Within HSE06, N_Ge or N_Si at the SiO<sub>2</sub>/Si<sub>0.75</sub>Ge<sub>0.25</sub>(001) interface (1.66 x 10^14 cm^-2) (remark: another sort of site lies lower; energies inside the oxide are probably several eV too high; a lone dopant may differ; an idealized interface; this method failed its lab check) is found to have a relative energy (Ge site in bulk-like Si<sub>0.75</sub>Ge<sub>0.25</sub> vs. main interface site) of 1.34 eV, a substitutional impurity energy on the silicon site in the second atomic plane of Si<sub>0.75</sub>Ge<sub>0.25</sub>, referenced to the principal interface site of 0.00 eV, an energy of the dopant on an interfacial O site with respect to the main interface site of -0.51 eV and a relative energy (Si site in bulk-like SiO<sub>2</sub> vs. main interface site) of 11.74 eV. Within r²SCAN, Cu_i at the Ge/Si<sub>0.25</sub>Ge<sub>0.75</sub>(001) heterointerface (1.59 x 10^14 cm^-2) (remark: another sort of site lies lower; the alloy is an ordered stand-in) is found to have a relative energy (Ge site in bulk-like Si<sub>0.25</sub>Ge<sub>0.75</sub> vs. main interface site) of -0.35 eV, an energy of the interstitial configuration in the interior of the Si<sub>0.25</sub>Ge<sub>0.75</sub> layer, measured from the primary interface site of -0.01 eV, a relative energy (Si site in bulk-like Si<sub>0.25</sub>Ge<sub>0.75</sub> vs. main interface site) of -0.37 eV, an E(interstitial at interface) − E(main interface site) of 0.00 eV, an energy on the substitutional site in the first atomic layer of Ge relative to the main interface site of -0.48 eV and a solute energy relative to the main interface site (Ge site, second atomic layer on the Ge side) of -0.51 eV. In incorporated on Ge or Si sites at the boundary between the Si<sub>0.5</sub>Ge<sub>0.5</sub> layer and the underlying Si(111) (1.95 x 10^14 cm^-2) was studied in r²SCAN (remark: the alloy is an ordered stand-in), where its energy of the substitutional solute deep inside the Si region, relative to the primary interface site equals 0.23 eV, its energy for Si-site substitution in the sixth atomic plane of Si with respect to the main interfacial site equals 0.23 eV, its energy change on moving the impurity from the main interface site to a substitutional site in the third atomic layer of Si equals 0.21 eV, its energy on the substitutional site in the first atomic layer of Si relative to the main interface site equals 0.14 eV, its energy on the Ge site in the first atomic layer of Si<sub>0.5</sub>Ge<sub>0.5</sub> relative to the main interface site equals 0.04 eV and its energy on the Si site in the first atomic layer of Si<sub>0.5</sub>Ge<sub>0.5</sub> relative to the main interface site equals 0.03 eV. Within HSE06, SiO<sub>2</sub>/Si(001) rough interface with La substituted for Si (1.69 x 10^14 cm^-2) (remark: energies inside the insulator are largely the cost of charging the slab; a lone dopant may differ; an idealized interface; this method failed its lab check) is found to have an energy of the substitutional solute deep inside the Si region, relative to the primary interface site of 2.81 eV and an energy on the substitutional site in the first atomic layer of Si relative to the main interface site of 0.00 eV. Within HSE06, Mo in place of Co at the interface of CoSi2(001) on Si(001), with half a plane of Co (1.69×10¹⁴ per cm²) (remark: another sort of site lies lower; the contact is strongly strained; a lone dopant may differ; an idealized interface; the same calculation in r2SCAN failed its lab check) is found to have an energy on the Co site in the first atomic layer of CoSi<sub>2</sub> relative to the main interface site of 0.00 eV, an E(interstitial at interface) − E(main interface site) of -1.47 eV and a relative energy (Co site in bulk-like CoSi<sub>2</sub> vs. main interface site) of 0.44 eV. substitutional N on the Si site at the GaP/Si(001) interface (1.69 x 10^14 cm^-2) was studied in r²SCAN (remark: another sort of site lies lower), where its energy on the substitutional site in the first atomic layer of Si relative to the main interface site equals 1.19 eV. Within HSE06, aluminum impurity replacing silicon at the interface between β-phase Si<sub>3</sub>N<sub>4</sub> and Si(111) (1.95 x 10^14 cm^-2) (remark: energies inside the insulator are largely the cost of charging the slab; an idealized interface; this method failed its lab check) is found to have an energy of the substitutional solute deep inside the Si region, relative to the primary interface site of 1.10 eV and an energy on the substitutional site in the first atomic layer of Si relative to the main interface site of 0.00 eV. oxygen substitution for arsenic at the NiAl(001)/GaAs(001) interface (1.56 x 10^14 cm^-2) was studied in r²SCAN (remark: an idealized interface; this method failed its lab check on Si and Ge), where its relative energy (As site in bulk-like GaAs vs. main interface site) equals 2.03 eV, its relative energy ΔE (substituting for As in GaAs atomic layer 7, main interface site = 0) equals 1.97 eV, its site energy for As-site substitution in the third atomic plane of GaAs (referenced to the main interfacial site) equals 0.91 eV and its energy on the As site in the first atomic layer of GaAs relative to the main interface site equals 0.00 eV. substitutional Pb on the Si site at the GaP/Si(001) interface (1.69 x 10^14 cm^-2) was studied in HSE06, where its energy of the substitutional solute deep inside the Si region, relative to the primary interface site equals 0.04 eV, its energy change on moving the impurity from the main interface site to a substitutional site in the third atomic layer of Si equals 0.01 eV and its energy on the substitutional site in the first atomic layer of Si relative to the main interface site equals 0.00 eV. Within HSE06, phosphorus replacing germanium at the interface between NiGe(010) and Ge(001) (1.55 x 10^14 cm^-2) (remark: a lone dopant may differ; an idealized interface; the same calculation in r2SCAN failed its lab check) is found to have an energy of the substitutional solute deep inside the Ge region, relative to the primary interface site of 1.27 eV, an energy change on moving the impurity from the main interface site to a substitutional site in the third atomic layer of Ge of 0.62 eV, a substitutional impurity energy on the germanium site in the second atomic plane of NiGe, referenced to the principal interface site of 0.00 eV and a relative energy (Ge site in bulk-like NiGe vs. main interface site) of 0.28 eV. bismuth replacing silicon at the interface between MoSi<sub>2</sub>(110) and Si(111) (1.95 x 10^14 cm^-2) was studied in r²SCAN (remark: the contact is strongly strained; a lone dopant may differ; an idealized interface; this method failed its lab check), where its energy of the substitutional solute deep inside the Si region, relative to the primary interface site equals 1.05 eV, its energy for Si-site substitution in the sixth atomic plane of Si with respect to the main interfacial site equals 0.99 eV, its energy change on moving the impurity from the main interface site to a substitutional site in the third atomic layer of Si equals 0.87 eV, its energy on the substitutional site in the first atomic layer of Si relative to the main interface site equals 0.39 eV, its energy on the Si site in the first atomic layer of MoSi<sub>2</sub> relative to the main interface site equals 0.00 eV and its relative energy (Si site in bulk-like MoSi<sub>2</sub> vs. main interface site) equals 3.95 eV. Within r²SCAN, Ge in place of Al or In at the interface of In0.5Al0.5As on InP(001) (1.43×10¹⁴ per cm²) is found to have a relative energy (In site in bulk-like InP vs. main interface site) of 0.10 eV, a relative energy ΔE (substituting for In in InP atomic layer 7, main interface site = 0) of 0.10 eV, a site energy for In-site substitution in the third atomic plane of InP (referenced to the main interfacial site) of 0.08 eV, an energy on the In site in the first atomic layer of InP relative to the main interface site of 0.06 eV, a substitutional impurity energy on the indium site in the second atomic plane of In<sub>0.5</sub>Al<sub>0.5</sub>As, referenced to the principal interface site of 0.00 eV and a substitutional impurity energy on the aluminum site in the second atomic plane of In<sub>0.5</sub>Al<sub>0.5</sub>As, referenced to the principal interface site of 0.06 eV. Si_Al or Si_Ga at the Al<sub>0.25</sub>Ga<sub>0.75</sub>N/GaN(0001) interface (2.85 x 10^14 cm^-2) was studied in r²SCAN, where its relative energy (Ga site in bulk-like GaN vs. main interface site) equals -0.04 eV, its energy on the Ga site in the fifth atomic layer of GaN relative to the main interface site equals -0.01 eV, its site energy for Ga-site substitution in the third atomic plane of GaN (referenced to the main interfacial site) equals 0.00 eV, its energy on the Ga site in the first atomic layer of GaN relative to the main interface site equals 0.01 eV, its substitutional impurity energy on the aluminum site in the second atomic plane of Al<sub>0.25</sub>Ga<sub>0.75</sub>N, referenced to the principal interface site equals 0.01 eV and its relative energy (Al site in bulk-like Al<sub>0.25</sub>Ga<sub>0.75</sub>N vs. main interface site) equals 0.00 eV. Within HSE06, Sb substituting for Si at the NiSi<sub>2</sub>(001)/Si(001) interface (1.69 x 10^14 cm^-2) (remark: an idealized interface; the same calculation in r2SCAN failed its lab check) is found to have an energy of the substitutional solute deep inside the Si region, relative to the primary interface site of 0.27 eV, an energy change on moving the impurity from the main interface site to a substitutional site in the third atomic layer of Si of 0.00 eV and a relative energy (Si site in bulk-like NiSi<sub>2</sub> vs. main interface site) of 1.15 eV. Cu as an interstitial at the interface of In0.25Ga0.75As on GaAs(001) (1.56×10¹⁴ per cm²) was studied in r²SCAN, where its energy of the interstitial configuration in the interior of the GaAs layer, measured from the primary interface site equals 0.13 eV, its E(interstitial at interface) − E(main interface site) equals 0.00 eV and its energy of the interstitial configuration in the interior of the In<sub>0.25</sub>Ga<sub>0.75</sub>As layer, measured from the primary interface site equals -0.11 eV. Bi in place of Ge or Si at the interface of CoSi2(001) on Si0.5Ge0.5(001) (1.62×10¹⁴ per cm²) was studied in r²SCAN (remark: the contact is strongly strained; a lone dopant may differ; an idealized interface; this method failed its lab check), where its energy on the Si site in the first atomic layer of CoSi<sub>2</sub> relative to the main interface site equals 0.00 eV and its relative energy (Si site in bulk-like CoSi<sub>2</sub> vs. main interface site) equals 1.79 eV.